lead metatantalate (P4/mmm, No. 123)
functional: DFT-PBEsol
remark: without LO-TO splitting
highest zone-center phonon frequency: 881 cm-1

Mo5Al2 (R-3m)
functional: EAM (force field)
remark: without LO-TO splitting
highest zone-center phonon frequency: 280 cm-1

LaPd₄Ag (F4̄3m, No. 216)
functional: PET-OMat-S (machine-learned potential)
remark: without LO-TO splitting
highest zone-center phonon frequency: 256 cm-1

YScSe (P4/nmm)
functional: SG4
remark: without LO-TO splitting
highest zone-center phonon frequency: 302 cm-1

Nb₃W₅ (Im3̄m, No. 229)
functional: PET-OMat-S (machine-learned potential)
remark: without LO-TO splitting
highest zone-center phonon frequency: 258 cm-1

Ti₆Y₂N (P3̄m1, No. 164)
functional: DFT-HSE06
remark: without LO-TO splitting
highest zone-center phonon frequency: 580 cm-1

CrFeIr₂ (Pmmm, No. 47)
functional: DFT-r2SCAN
remark: doubtful: it relaxed to a cell whose proportions differ from the given one's by over 8%; without LO-TO splitting
highest zone-center phonon frequency: 306 cm-1

Ge₂STe (R3m, No. 160), +0.75% biaxial strain in the (0001) plane
functional: optB88-vdW
remark: without LO-TO splitting
highest zone-center phonon frequency: 215 cm-1